{"compound": "Na4IrO5", "space_group": "I4", "method": "r²SCAN", "density [g/cm³]": 4.93, "energy above competing phases [meV/atom]": 75, "cohesive energy [eV/atom]": 3.96}
{"compound": "Rh6In3BiS4", "space_group": "C2/c", "system": "no spin", "method": "HSE06", "energy of formation [eV/atom]": -0.70}
{"compound": "Fe4Co", "space_group": "I4/mmm", "method": "r²SCAN", "volume [Å³/atom]": 11.5}
{"compound": "CoWP", "space_group": "Pnma, orthorhombic", "system": "H_i defect", "method": "r²SCAN", "binding energy of one added H atom [eV]": -1.24, "volume that one added H atom takes up [Å³]": 2.9, "change of the cell's net moment with one H atom added [μB]": 0.00}
{"compound": "K2Pb2Te3", "space_group": "I213", "method": "r²SCAN+rVV10", "net moment [μB/atom]": 0.00}
{"compound": "cubic Hf3N4", "space_group": "I-43d", "system": "(110) surface", "method": "PBEsol", "surface energy [J/m2]": 2.52}
{"compound": "Co2HfSi2", "space_group": "I4/mmm, tetragonal", "method": "r²SCAN with the RPA's correction", "mean energy of a set of vacancies with the RPA's correction [eV]": 1.78}
{"compound": "CuIrO2", "space_group": "R-3m", "method": "r²SCAN", "net moment [μB/atom]": 0.00}